DFT results

rhombohedral SrBaAsBr [R3m]
functional: r2SCAN+rVV10
nearest neighbours (Sr–As): 3.09 Å
nearest neighbours (Ba–As): 3.20 Å
nearest neighbours (Sr–Br): 3.36 Å

trigonal IrZnTeO6 [P-31c]
functional: r2SCAN meta-GGA
nearest neighbours (Te–O): 1.96 Å
nearest neighbours (Ir–O): 1.99 Å
nearest neighbours (Zn–O): 2.14 Å

tetragonal Ni4La2Ge3Si [P-4m2]
functional: r2SCAN meta-GGA
nearest neighbours (Ni–Ge): 2.38 Å
nearest neighbours (Ni–Si): 2.38 Å
nearest neighbours (La–Ge): 3.18 Å

orthorhombic In3Zn2La2 [Cmcm]
functional: r2SCAN meta-GGA
nearest neighbours (Zn–In): 2.66 Å
nearest neighbours (La–In): 3.32 Å

G-phase Ni16V6Si7
functional: r2SCAN meta-GGA
nearest neighbours (Ni–Si): 2.23 Å
nearest neighbours (V–Ni): 2.63 Å

monoclinic PdHgBr6 [C2/m]
functional: r2SCAN+rVV10
nearest neighbours (Pd–Br): 2.49 Å
nearest neighbours (Hg–Br): 2.73 Å

La4Ni2In5 [P2/m]
functional: r2SCAN meta-GGA
nearest neighbours (Ni–Ni): 2.70 Å
nearest neighbours (La–Ni): 2.93 Å
nearest neighbours (In–In): 2.99 Å
nearest neighbours (Ni–In): 2.99 Å

hexagonal Ga3Pt2PdMg3 [P-62m]
functional: r2SCAN meta-GGA
nearest neighbours (Pd–Ga): 2.61 Å
nearest neighbours (Pt–Ga): 2.61 Å
nearest neighbours (Mg–Pt): 2.77 Å

Fe3Zn22 [C2/m]
functional: r2SCAN meta-GGA
nearest neighbours (Fe–Zn): 2.49 Å
nearest neighbours (Zn–Zn): 2.52 Å

orthorhombic Zr6AlN4 [Cmcm]
functional: r2SCAN meta-GGA
nearest neighbours (Zr–N): 2.23 Å
nearest neighbours (Al–Zr): 2.73 Å

tetragonal Zn4Pt15Fe [P4/mmm]
functional: r2SCAN meta-GGA
nearest neighbours (Fe–Pt): 2.73 Å
nearest neighbours (Pt–Pt): 2.73 Å
nearest neighbours (Pt–Zn): 2.74 Å

Pd2Cu3Zn [C2/m]
functional: r2SCAN meta-GGA
nearest neighbours (Cu–Cu): 2.48 Å
nearest neighbours (Pd–Zn): 2.56 Å
nearest neighbours (Pd–Cu): 2.58 Å

tetragonal Zn4Mg8Ba [I4/mmm]
functional: r2SCAN meta-GGA
nearest neighbours (Zn–Zn): 2.77 Å
nearest neighbours (Mg–Zn): 2.87 Å
nearest neighbours (Mg–Mg): 2.96 Å
nearest neighbours (Ba–Mg): 3.52 Å

trigonal GdSiBO5 [P3_1]
functional: r2SCAN meta-GGA
nearest neighbours (B–O): 1.44 Å
nearest neighbours (Si–O): 1.60 Å
nearest neighbours (Gd–O): 2.32 Å

hexagonal AuLa5Ge3 [P-62m]
functional: r2SCAN meta-GGA
nearest neighbours (Au–Au): 3.01 Å
nearest neighbours (La–Au): 3.08 Å
nearest neighbours (La–Ge): 3.13 Å
nearest neighbours (La–La): 3.17 Å

Dy2Mn12P7 [P-6]
functional: r2SCAN meta-GGA
nearest neighbours (Mn–P): 2.30 Å
nearest neighbours (Dy–P): 2.87 Å

monoclinic Zn5Co [Cm]
functional: r2SCAN meta-GGA
nearest neighbours (Zn–Zn): 2.57 Å
nearest neighbours (Co–Zn): 2.59 Å

Ti4CuSnN2 [P-6m2]
functional: r2SCAN meta-GGA
nearest neighbours (Ti–N): 2.09 Å
nearest neighbours (Ti–Cu): 2.68 Å
nearest neighbours (Ti–Sn): 2.91 Å

orthorhombic AgLaSrTe2S [Cmcm]
functional: r2SCAN+rVV10
nearest neighbours (Ag–S): 2.63 Å
nearest neighbours (Ag–Te): 2.79 Å
nearest neighbours (La–S): 2.95 Å
nearest neighbours (Sr–S): 3.09 Å

monoclinic NpK2RbF6 [P2_1/c]
functional: r2SCAN meta-GGA
nearest neighbours (Np–F): 2.30 Å
nearest neighbours (K–F): 2.60 Å
nearest neighbours (Rb–F): 2.68 Å

tetragonal Au4SrGe3 [P4/mmm]
functional: r2SCAN meta-GGA
nearest neighbours (Ge–Ge): 2.53 Å
nearest neighbours (Au–Ge): 2.59 Å
nearest neighbours (Sr–Au): 3.38 Å

MgRu2Sb [Fm-3m]
functional: r2SCAN meta-GGA
nearest neighbours (Mg–Ru): 2.71 Å
nearest neighbours (Ru–Sb): 2.71 Å

Ca3(SeO3)2Cl2 [C2]
functional: r2SCAN meta-GGA
nearest neighbours (Se–O): 1.68 Å
nearest neighbours (Ca–O): 2.31 Å
nearest neighbours (Ca–Cl): 2.90 Å

tetragonal RuNiHf2 [P4/mmm]
functional: r2SCAN meta-GGA
nearest neighbours (Hf–Ni): 2.76 Å
nearest neighbours (Hf–Ru): 2.79 Å

monoclinic Nb2CoSe4S2 [C2/m]
functional: r2SCAN+rVV10
nearest neighbours (Co–S): 2.19 Å
nearest neighbours (Co–Se): 2.33 Å
nearest neighbours (Nb–S): 2.47 Å
nearest neighbours (Nb–Se): 2.62 Å

NdS2 [P4/nmm]
functional: r2SCAN meta-GGA
nearest neighbours (S–S): 2.81 Å
nearest neighbours (Nd–S): 2.92 Å

LaRh3Ga2 [P6/mmm]
functional: r2SCAN meta-GGA
nearest neighbours (Rh–Ga): 2.50 Å
nearest neighbours (La–Ga): 3.26 Å

orthorhombic CrBeRbTe3 [Cmcm]
functional: r2SCAN+rVV10
nearest neighbours (Be–Te): 2.44 Å
nearest neighbours (Cr–Te): 2.77 Å
nearest neighbours (Rb–Te): 3.65 Å

tetragonal In4Y3Ge [I4/mcm]
functional: r2SCAN meta-GGA
nearest neighbours (Y–Ge): 2.88 Å
nearest neighbours (In–In): 2.91 Å
nearest neighbours (Y–In): 3.06 Å

orthorhombic ZnAu2Sr3 [Pnma]
functional: r2SCAN meta-GGA
nearest neighbours (Au–Zn): 2.63 Å
nearest neighbours (Sr–Zn): 3.21 Å

SrMgBiH [P4/nmm]
functional: r2SCAN meta-GGA
nearest neighbours (Sr–H): 2.56 Å
nearest neighbours (Mg–Bi): 2.94 Å

orthorhombic Ga5AuSc6 [Cmmm]
functional: r2SCAN meta-GGA
nearest neighbours (Sc–Ga): 2.89 Å
nearest neighbours (Sc–Au): 2.91 Å